- amorphous SiO$_{2}$ surface with an OH density of 4.1 nm⁻², reaction O-H* + HfCp2Cl2 → O-Hf(C5H5)2Cl* + HCl (HfCp2Cl2 = dichlorobis(cyclopentadienyl)hafnium) at a full inhibitor layer of bis(dimethylamino)dimethylsilane (bound by SiMe2(NMe2)2 + H* → SiC4H12N* + C2H7N; 2.1 per nm²), 1.45 nm² cell: optB88-vdW//r²SCAN+rVV10 (remark: not checked against measurements; an unconfirmed saddle; one patch of a glass that a learned potential made; the slab has a lower form) transition-state energy (relative to the separated reactants) 0.67 eV, activation barrier (from the adsorbed state) 1.83 eV, shift of the transition-state energy by the inhibitor (inhibited less uninhibited surface, each at its best site) 1.20 eV